Calculated properties

ZnO (P63mc) with Sn on 1.39% of the Zn sites (5.9×10²⁰ cm⁻³), periodic array of neutral dopants, at the undoped r2SCAN lattice, no spin-orbit coupling; LAK on r²SCAN geometries (remark: not checked against measurements; its carriers are neither clearly free nor bound; the conduction band edge is ill-defined); dopant-induced shift of the lowest CBM sublevel: -0.256 eV; fraction of conduction-band-edge spectral weight in the lowest of the split levels: 84 %; change in energy on doping of the second-lowest level arising from the conduction band edge splitting: 0.901 eV; fraction of conduction-band-edge spectral weight in the second lowest of the split levels: 15 %